Simulation summary

a Si-centred dangling bond with O₂Si back-bonds near the interface of SiO$_2$ on Si(001), model #2 (0.9 Å into the amorphous SiO2 from interface 1, total charge +1, reaction: Si-H → bare Si + H on a nearby anion) was studied in HSE06 hybrid DFT (remark: one path at one site in one model; this method missed its lab check), where its E$_{TS}$ relative to neutral passivated site + hole at Si VBM equals 2.48 eV and its E$_{FS}$ relative to neutral passivated site + hole at Si VBM equals 2.30 eV.